Compound & Space group & Case & Theory & Remark & Result & lab value \\
\hline
bcc molybdenum(110) & - & slab thickness = 15.7 Å & LDA & doubtful: it includes the strain energy of another functional's geometry & surface formation energy 3.34 J/m2 & Mo (bcc, Im-3m): mean surface energy = 2.2 J/m² \\
AuRbSe & Cmcm & neutral rubidium-on-gold antisite defect (Rb_Au), biaxially strained by +1.5% in the (001) plane, supercell of 24 atoms, pure-element chemical potentials & vdW-DF-cx & doubtful: it includes the strain energy of another functional's geometry & formation energy E_f -0.39 eV & - \\
SnGe₂Si₂ & Cm & silicon-site aluminum (Al_Si) (site 3 of 4), 1-in-12 replacement & PBE & - & cell parameter a 7.144 Å; cell parameter along the b axis 4.128 Å; lattice constant c 17.00 Å; mean dopant–neighbour distance over the 4 closest atoms 2.565 Å; relative change in mean atomic volume 0.055 % & - \\
ScBiSeTe₂ & - & neutral tellurium vacancy (V_Te) (next to 1 Bi and 2 Sc) in a sheet, supercell size: 20 atoms & PBEsol & doubtful & E_vac − E_VBM 4.89 eV & - \\
CsAsF6 & R-3 & - & LDA & - & volume 15.1 Å^3/atom & - \\
Ge₃Si₃N₈ & R3 & silicon-site aluminum (Al_Si), 1-in-6 replacement & PBE & - & cell parameter a 9.479 Å; lattice constant c 5.823 Å; mean dopant–neighbour distance over the 4 closest atoms 1.890 Å; relative change in mean atomic volume 1.549 % & - \\
B2 FeCo & Pm-3m & (110) surface, 12.1 Å film & PBE & - & DOS near E_F (about ±0.2 eV) 0.608 states/eV per atom; spin polarisation of the electronic states near the Fermi level -53.66 %; maximum spin magnetic moment on a single atom 2.925 μB & - \\
ThY & P4/mmm & - & optB88-vdW & - & DOS near E_F (about ±0.4 eV) 1.460 states/eV per atom & - \\
hexagonal perovskite rubidium nickel chloride & - & neutral rubidium vacancy (V_Rb), supercell size: 30 atoms & r²SCAN & - & mean outward displacement of first-shell atoms from the defect site 0.041 Å; maximum host-atom displacement 0.066 Å & - \\
Bi₄O₄TeSe & Cmmm & - & r²SCAN & - & hole eff. mass (directional harmonic avg.) 0.431 m_e; arithmetic mean of the Voigt and Reuss shear moduli 32.15 GPa; E_VRH 85.37 GPa; frequency of the highest optical mode at Γ in the computed cell 458.2 cm⁻¹ & - \\
SnGeO₄ & P2₁/c & - & PBEsol & - & shortest interatomic distance 1.877 Å & - \\
ZnCdTe₂(11-20) & P3m1 & slab thickness = 6.8 Å & HSE06@PBE & - & theoretical lowest direct bandgap 2.614 eV & - \\
ZnMgO₂ & R3m & magnesium-site lanthanum (La_Mg) (site 1 of 2), 1-in-8 replacement & PBEsol & - & substitution energy 0.36 eV & - \\
LaScTa2O8 & I-4 & - & SevenNet-l3i5+D3(BJ) (machine-learned potential) & - & stiffness matrix element C11 171.0 GPa; stiffness matrix element C12 180.9 GPa; stiffness matrix element C13 84.97 GPa; stiffness matrix element C33 180.3 GPa; stiffness matrix element C44 12.78 GPa; frequency of the highest optical mode at Γ in the computed cell 792.4 cm⁻¹ & - \\
Sn₃SSe₅ & Cm & - & PET-OMAD-S+D3(BJ) (machine-learned potential) & - & arithmetic mean of the Voigt and Reuss shear moduli 20.99 GPa; E_VRH 54.58 GPa; ν_H 0.300 & - \\
Li2Cu2SeTe & P4mm & Br substituting for Te, 1 in 4 & revTPSS & - & theoretical widest band gap in the vicinity of the Fermi level 0.241 eV; theoretical occupied-unoccupied gap 0.000 eV & - \\
In5P4As & R3m & - & PBE & - & volume 27.1 Å^3/atom & - \\
diplatinum silicide(100) & I4/mmm & slab thickness = 7.9 Å & PBE & doubtful & DOS near E_F (about ±0.2 eV) 0.545 states/eV per atom & - \\
Si₅C₃Ge₂ & C2 & neutral silicon vacancy (V_Si) (site 2 of 3), supercell size: 30 atoms & PBEsol & - & mean outward displacement of first-shell atoms from the defect site 0.618 Å; maximum host-atom displacement 1.011 Å & - \\
wurtzite magnesium telluride & P6₃mc & neutral tellurium vacancy (V_Te), 36-atom supercell, Te-rich conditions & AM05 & doubtful: it includes the strain energy of another functional's geometry & formation energy E_f 3.41 eV & - \\
AuInSe2 & R3m & - & PBEsol & - & volume 27.4 Å^3/atom & - \\
sodium tetrathiostannate(001) & P-42₁c & slab thickness = 3.5 Å & HSE06@PBE & - & E_vac − E_VBM 6.39 eV & - \\
MoW₂N₃(11-20) & P-6m2 & slab thickness = 4.3 Å & r²SCAN & doubtful: it includes the strain energy of another functional's geometry & surface formation energy 2.15 J/m2 & - \\
W₂GeSi₃ & Pm & neutral tungsten vacancy (V_W) (next to 1 Ge and 9 Si), supercell size: 24 atoms & LDA & - & DOS near E_F (about ±0.4 eV) 0.141 states/eV per atom & - \\